At the r²SCAN level, Ta8Ga2AlGeC4 in Imm2 shows an average distance from Ge to its 12 nearest neighbors of 2.951 Å.